First-principles data

| Crystal | Space group | System | Method | Remark | Result |
|---|---|---|---|---|---|
| bare AlN(10-10) | - | surface Al atom (bonded to 3 N, and to N of the adsorbate; level with the adsorbate-free surface's top heavy atom; Al-N 1.85 to 1.97 Å, Al-adsorbate N 1.95 Å) beside reacted Ta(NMe2)5 (split into C8H24N4Ta (on Al and N) and C2H6N (on Al)), coverage 0.59 per nm² | PBEsol ΔSCF on r²SCAN+rVV10 geometries | its lab check passed, but had no case like this; its calibration, in a metal, may not carry over; other products may be lower | Al 2p3/2 binding energy (referenced to the vacuum level of the adsorbate-free surface, calibrated to one measured line) 78.46 eV |
| cubic BAs | - | substitutional Ti impurity at the B site, net charge -1, 2 unpaired e⁻, Ti relaxes off-site to a V-Ti_i-like complex, 1E20 defects/cc, no scattering by free electrons or holes | PBEsol (partly with r²SCAN force constants) + T-matrix and Boltzmann transport | the same calculation in r2SCAN missed its lab check on dopants that give free carriers; leaves out scattering by the defect's spin or reorientation; from a small supercell, whose images affect the defect strongly; sensitive to a small gap between the defect's levels | defect contribution to the mean phonon scattering rate at 1.5 THz 1.2 ns⁻¹; defect contribution to the mean phonon scattering rate at 2 THz 5.8 ns⁻¹; defect contribution to the mean phonon scattering rate at 3 THz 190 ns⁻¹; defect contribution to the mean phonon scattering rate at 4 THz 120 ns⁻¹; defect contribution to the mean phonon scattering rate at 6 THz 160 ns⁻¹; defect contribution to the mean phonon scattering rate at 8 THz 100 ns⁻¹ |
| amorphous indium gallium zinc oxide with an atomic ratio of In:Ga:Zn = 5:1:3 | - | O atom (bonded to 1 In and 2 Zn; to 3 In and 1 Zn without the defect; 1.86 Å from the defect) at an O vacancy (charge +2; the missing O was bonded to 3 In and 1 Zn; nearest metals Zn at 2.1 Å, In at 2.5 Å, In at 2.6 Å, In at 2.8 Å and Zn at 3.1 Å) | DFT-r2SCAN | such values missed their lab check; a learned potential made the glass; includes a lasting rearrangement of the glass | electric quadrupole coupling constant C_Q of the O-17 nucleus 5.16 MHz; electric-field-gradient (EFG) asymmetry η 0.31 |
| the gas-phase protolysis TaBr5 + CH3CH2OH → Ta(CH3CH2O)Br4 + HBr | - | - | transition-state theory with Eckart tunneling on ωB97M-V//ωB97X-D3(BJ) | this method missed its lab check on rates; overstated, as the saddle lies below the reactants | base-10 logarithm of the high-pressure-limit probability of reaction per collision at 100 °C -3.4; base-10 logarithm of the high-pressure-limit probability of reaction per collision at 200 °C -3.9; base-10 logarithm of the high-pressure-limit probability of reaction per collision at 300 °C -4.1; base-10 logarithm of the high-pressure-limit probability of reaction per collision at 400 °C -4.3 |
| elementary step HCOOH(ad) → COOH(ad) + H(ad) on acac-modified Ir(111) (ligand density 3.1 nm⁻²) | - | 1.61 nm² cell, acac: acetylacetonate | RPBE//rev-vdW-DF2 | the layer has a lower arrangement that the search missed; counts from the reactant's rearranged layer; the top may be too high, as its layer is in a higher form than the reactant's; the search may have missed a lower arrangement of the layer; any barrier to entering the layer is left out | TS energy vs. gas-phase reactant 1.86 eV |
| Al2O3(0001) (α phase, clean surface) | - | surface O atom (bonded to 5 Al; 2.1 Å below the adsorbate-free surface's top heavy atom; one of 3 alike) beside reacted SiMe2Cl2 (split into C2H6ClSi (on O) and Cl (on Al)), coverage 0.73 × 10¹⁴ cm⁻² | r²SCAN+rVV10 | other products may be lower | distance from O to its nearest bonded Al neighbour 1.88 angstrom; longest O–Al bond 2.23 angstrom |
| rhombohedral LaAlO3 | - | substitutional Ni impurity at the Al site, ground-state configuration in each charge state | DFT-r2SCAN | rough, as the host's stress is far from linear; not checked against measurements | pressure coefficient of the energy separation from the VBM up to the (0/-1) level 29 meV/GPa; pressure derivative of the (0/-1) level depth below the conduction-band minimum -35 meV/GPa |
| Zn4SeS3 | P-43m | substitutional Si impurity at the S site, ordered alloy | DFT-r2SCAN | - | Bader charge of the Si atom in charge state +4 1.19 e; Bader charge of the Si atom in charge state +2 0.59 e; Bader charge of the Si atom in charge state 0 -0.24 e; Bader charge of the Si atom in charge state -1 -0.29 e; Bader charge of the Si atom in charge state -2 -0.24 e |